First-principles data

compound & space group & system & functional & remark & result \\
\hline
AlGa₂InSe₆(0 0 1) slab & C2/c & 6.5 Å thick layer & r²SCAN & - & avg. NN distance r_NN 2.412 angstrom; film thickness measured between the outermost atomic centers 5.986 angstrom; shortest interatomic distance 2.359 angstrom \\
Al₃HfNiRh₂Zr₂ & Amm2 & - & PBEsol & - & volume 16.3 Å³ per atom \\
Cd7S3SeTe3 & Cm & I substituting for Te (site 1 of 3), 1 in 9 & HSE06 & doubtful & theoretical widest gap in the density of states around E_F 0.454 eV \\
Ge₂NdNi₂ & I4/mmm & - & PET-OMat-S (machine-learned potential) & - & volume 16.9 Å³ per atom \\
As₂Cu₂GeSiZr₂ & P-4m2 & - & PBEsol & - & formation energy referenced to the P4/nmm phases of ZrCuGeAs and ZrCuSiAs 3.049 meV atom⁻¹ \\
IrPtRh₂ & R-3m & - & PET-OMat-S (machine-learned potential) & - & ΔE_f -0.03 eV atom⁻¹ \\
MoReSn₂W₂ & Cmcm & - & HSE06 & doubtful: it includes the strain energy of another functional's geometry & formation energy referenced to the I4/mmm phases of WMoSn and WReSn -12.05 meV atom⁻¹ \\
sodium tetraiodoaluminate & I-4 & - & PET-OMAD-S (machine-learned potential) & doubtful: it relaxed to a cell whose proportions differ from the given one's by over 8% & G_VRH 3.58 GPa; VRH Young's modulus 8.23 GPa; C11 12.02 GPa; C12 -2.14 GPa; C13 2.45 GPa; C33 5.80 GPa \\
GaNbZn(1 0 0) slab & P4/nmm & 9.2 Å thick layer & PET-OMAD-S (machine-learned potential) & - & surface formation energy 1.95 J m-2 \\
MnPdS2 & R-3m & (11-20) surface, 6.2 Å film & vdW-DF2 & doubtful: it includes the strain energy of another functional's geometry & surface formation energy 0.54 J m-2 \\
WSnS2Te2 & Cm & sheet, 3 layers & HSE06 & doubtful & work function Φ 5.44 eV \\
Cu₂Pd₄ScY & Cmmm & - & r²SCAN & - & volumetric mass density 8.856 g/cm³; avg. NN distance r_NN 2.782 angstrom; mean bond length at the Sc site for 12-fold coordination 2.820 angstrom; mean bond length at the Y site for 12-fold coordination 2.859 angstrom \\